m-hafnium oxide, Te incorporated on the O sublattice (Te_{O}), charge state +2, at the O site coordinated by 3 Hf at 2.04–2.14 Å | DFT (r2SCAN) (remark: such values missed their lab check, which had only other elements; the frozen core may make Hf's shifts 10 to 20% too large) | initial-state Hf 4f binding-energy shift from the perfect crystal (one atom 2.4 Å from the defect's centre): 0.36 eV | initial-state Hf 4f binding-energy shift from the perfect crystal (one atom 2.5 Å from the defect's centre): 0.54 eV | initial-state Hf 4f binding-energy shift from the perfect crystal (one atom 2.7 Å from the defect's centre): 0.70 eV | initial-state Hf 4f binding-energy shift from the perfect crystal (one atom 3.3 Å from the defect's centre): 0.47 eV
unsupported 6-cation-layer ZrO2 (110) slab cleaved from the tetragonal P42/nmc phase, indexed with a = 3.6 Å, b = 3.6 Å, c = 5.2 Å, coverage of 4 H2O per 26 Å² on each surface | r2SCAN on r2SCAN+rVV10 geometries (remark: the same calculation in r2SCAN+rVV10 missed its lab check; the bare film is only metastable) | energy change from the bare film (per H2O taken up, negative if favorable): -1.204 eV
gaseous AlH3(NMe3), name: trihydrido(trimethylamine)aluminium | binary-encounter-Bethe (BEB) theory on Hartree-Fock orbitals with an ωB97M-V threshold (remark: this method missed its lab check) | peak total electron-impact ionization cross section: 14.5 Å²
Mo monomer on Al(111) with a quarter of the first-layer atoms replaced by Ge | transition-state theory on r2SCAN+rVV10 (remark: not checked against measurements; the adatom is metastable, as it's lower once it enters or rearranges the surface; functionals disagree on its spin; the added element's arrangement is assumed; the prefactor is assumed, and may be tenfold off; only a scale, as the barrier is under 3 kT) | rate per path of exchange with a surface atom (25 °C): 7.6e+11 s⁻¹ | rate per path of exchange with a surface atom (100 °C): 1.5e+12 s⁻¹ | rate per path of exchange with a surface atom (250 °C): 3.3e+12 s⁻¹ | rate per path of exchange with a surface atom (400 °C): 5.5e+12 s⁻¹